{"formula": "CdHgAsI(112̄0) slab", "sg": "R3m", "case": "9.2 Å thick film", "xc": "PET-OMAD-S (machine-learned potential)", "surface energy [J/m²]": 0.16}
{"formula": "La2AlPt3", "sg": "R-3m", "xc": "PW91", "remark": "doubtful: it includes the strain energy of another functional's geometry", "energy of mixing from LaAl2 and LaPt2 in the Fd-3m structure [meV/atom]": -130.1}